compound, symmetry, functional, crystallographic density Dx [g/cm^3]
CrW₂O₆, "Cm, No. 8", r2SCAN+U, 8.63